Computed values

Q: What does r²SCAN give for rhombohedral ScAsO₃ (#160)?
A: The maximum thickness-mode coupling k_t² for longitudinal bulk acoustic waves is 7.4 %, the highest longitudinal piezoelectric charge constant is 13.4 pC/N, the highest longitudinal piezoelectric stress constant is 0.98 C/m2, the maximum e31,f is 0.69 C/m2, the maximum longitudinal piezoelectric voltage coefficient is 138.4 mV m/N and the highest thin-film figure of merit for energy harvesting (e31,f²/ε) is 5.3 GPa.

Task: estimate the r²SCAN result for monoclinic TiLi₁₁Sb₅ (#8).
Answer: maximum thickness-mode coupling k_t² for longitudinal bulk acoustic waves 0.8 %, highest longitudinal piezoelectric charge constant 5.0 pC/N, highest longitudinal piezoelectric stress constant 0.29 C/m2, maximum e31,f 0.23 C/m2, maximum longitudinal piezoelectric voltage coefficient 32.9 mV m/N and highest thin-film figure of merit for energy harvesting (e31,f²/ε) 0.3 GPa

Q: What does r²SCAN give for Ba3Lu2In2O9 (R32)?
A: The maximum thickness-mode coupling k_t² for longitudinal bulk acoustic waves is 0.2 %, the highest longitudinal piezoelectric charge constant is 1.1 pC/N, the highest longitudinal piezoelectric stress constant is 0.33 C/m2, the maximum e31,f is 0.79 C/m2, the maximum longitudinal piezoelectric voltage coefficient is 4.5 mV m/N and the hydrostatic piezoelectric strain constant is 0.0 pC/N.

Task: estimate the r2SCAN+U, with HSE06's ε∞ result for Li4Al3Cr3Sb2O16 (Cm).
Answer: maximum thickness-mode coupling k_t² for longitudinal bulk acoustic waves 0.4 %, maximum longitudinal piezoelectric voltage coefficient 17.5 mV m/N, highest thin-film figure of merit for energy harvesting (e31,f²/ε) 1.5 GPa and max. thickness-shear k² 1.0 %